{"formula": "Ru3Sn7", "sg": "Im-3m", "case": "Ag substituting for Sn (7-fold site), 1 in 28", "xc": "r²SCAN+D3(BJ)-ATM", "calculated energy gap between occupied and unoccupied states [eV]": 0.000}
{"formula": "monoclinic Ga₆P₂As₃Sb(010) surface", "sg": "No. 8", "case": "6.0 Å film", "xc": "DFT-HSE06", "calculated lowest direct band-gap energy E_dir [eV]": 1.823}